formula & symmetry & system & functional & result \\
\hline
CuO & No. 131 & Pb dopant on a Cu site (PbCu), dopant: Pb, 5% & r²SCAN & density of states within about 0.4 eV of the Fermi level 0.519 states/eV per atom \\
Ta8V8Fe5Co3 & P422 & - & TM & density of states within about 0.4 eV of the Fermi level 1.208 states/eV per atom \\
Mg3RuPd2In2Ge & Amm2 & - & GGA-PBEsol & density of states within about 0.4 eV of the Fermi level 0.392 states/eV per atom; shear modulus (Hill average) 39.90 GPa; Young's modulus (Hill average) 105.6 GPa; highest zone-centre vibration of the computed cell 273.3 cm⁻¹; energy of mixing from Mg3RuPd2Ge3 and Mg3RuPd2In3 in the P-62m structure -11.79 meV/atom; Poisson's ratio (Hill average) 0.324 \\
K3TiNb2O9 & P-3m1 & neutral Nb-on-K antisite (site 2 of 2), 30-atom cell & GGA-PBEsol & density of states within about 0.4 eV of the Fermi level 0.113 states/eV per atom \\
TaWMo2Ge4Si4 & Imm2 & - & GGA-PBEsol & density of states within about 0.4 eV of the Fermi level 0.276 states/eV per atom; energy of mixing from WMoGe2Si2 and TaMoGe2Si2 in the Amm2 structure 1.779 meV/atom \\
CaNb2Ru3 & P4/mmm & - & HSE & density of states within about 0.4 eV of the Fermi level 0.378 states/eV per atom; shear modulus (Hill average) 87.23 GPa; Young's modulus (Hill average) 219.1 GPa; elastic constant C11 339.9 GPa; elastic constant C12 94.98 GPa; elastic constant C13 66.82 GPa \\
Mg12AuIn3 & P4/mmm & neutral In vacancy (site 2 of 2), 32-atom cell & r²SCAN & density of states within about 0.4 eV of the Fermi level 0.394 states/eV per atom \\
Ca2Pt3PdSi4 & No. 21 & neutral Pt vacancy (VPt) (5-fold site), cell size N_atoms = 30 & SCAN+rVV10 & density of states within about 0.4 eV of the Fermi level 0.407 states/eV per atom \\
ordered WGe0.8Si1.2 & No. 107 & - & optB86b-vdW & density of states within about 0.4 eV of the Fermi level 0.183 states/eV per atom \\
CaRhZn & No. 12 & Cd dopant on a Zn site (CdZn), substituted fraction x = 1/12 & rev-vdW-DF2 & density of states within about 0.4 eV of the Fermi level 0.607 states/eV per atom \\
NbIr7 & No. 225 & Ag dopant on an Ir site (AgIr) (next to 12 Ir), substituted fraction x = 1/28 & HSE & density of states within about 0.4 eV of the Fermi level 0.501 states/eV per atom \\
Ti2ZnAl3 & No. 194 & - & r2SCAN+rVV10 & density of states within about 0.4 eV of the Fermi level 0.604 states/eV per atom \\
hexagonal GaTe & P63/mmc & Bi substituting for Ga, 1 in 16 & LDA & density of states within about 0.4 eV of the Fermi level 0.069 states/eV per atom \\
Cr5Ge3C & No. 193 & - & GGA-PBEsol & density of states within about 0.4 eV of the Fermi level 0.956 states/eV per atom; spin polarisation near the Fermi level -0.22 %; shear modulus (Hill average) 109.3 GPa; Young's modulus (Hill average) 277.8 GPa; elastic constant C11 361.8 GPa; elastic constant C12 143.1 GPa \\
Zr2AgAl & No. 123 & - & HISS & density of states within about 0.4 eV of the Fermi level 0.639 states/eV per atom \\
Mn2B & No. 140 & O dopant on a B site (OB), dopant: O, 25% & r²SCAN & density of states within about 0.4 eV of the Fermi level 0.943 states/eV per atom \\